Simulation summary

Calculations on the (0001) facet of α-Fe2O3 (slab thickness = 8.8 Å) with optB86b-vdW (remark: doubtful: the cells may be in different spin or electronic states, so their differences needn't come from the stated change) yield a magnetic moment per atom of 1.08 μB/atom.
With PBEsol, we obtain for the (010) facet of orthorhombic Mo2W (Fmmm) (slab thickness = 8.9 Å) a mean nearest-neighbour distance of 2.657 Å, an extent of the slab's atomic coordinates along the surface normal of 6.538 Å and a minimum interatomic distance of 2.653 Å.
With r2SCAN+rVV10, we obtain for the (100) facet of monoclinic Mo3Nb2 (C2/m) (slab thickness = 6.5 Å) (remark: doubtful: it includes the strain energy of another functional's geometry) a specific surface energy of 3.54 J/m2.
Experiment gives Si3N4 (amorphous) an electron affinity of 2 eV. With HSE06@PBE, we obtain for the (0001) surface of beta-Si3N4 (P63/m) (5.9 Å film) an EA of 3.41 eV.
Calculations on AgSe (F-43m) with PBE yield an average DOS within approximately ±0.4 eV of the Fermi level of 0.859 states/eV per atom.
With PBEsol, we obtain for the (001) facet of bcc Cr (slab thickness = 12.7 Å) (remark: doubtful) a magnetic moment per atom of 0.42 μB/atom.
With r2SCAN+rVV10, we obtain for Cu3TaSe2S2 (Cmm2) (remark: doubtful: it includes the strain energy of another functional's geometry) a ΔHf of -0.66 eV per atom.
Calculations on monoclinic AlAs5Ga2In2 (Cm) with SevenNet-l3i5 (machine-learned potential) yield a bulk modulus B0 of 56 GPa.
With PBEsol, we obtain for the (100) facet of alpha-cristobalite O2Si (P4_32_12) (slab thickness = 7.5 Å) a mean nearest-neighbour distance of 1.622 Å, an extent of the slab's atomic coordinates along the surface normal of 4.572 Å and a minimum interatomic distance of 1.616 Å.
Calculations on a neutral Mg interstitial (Mg_{i}) in face-centered cubic Mg (27-atom supercell, elemental reference states) with EAM (force field) yield a defect formation energy of 2.76 eV.
Calculations on monoclinic Cd3HfSb4SrZn (Pm) with PBEsol yield an avg. distance from Zn to its 6 NNs of 2.828 Å and an avg. distance from Cd to its 6 NNs of 2.996 Å.
With MACE-MPA-0 (machine-learned potential), we obtain for the (010) surface of Cd2SnO4 (Pbam) (5.0 Å film) a specific surface energy of 0.82 J/m2.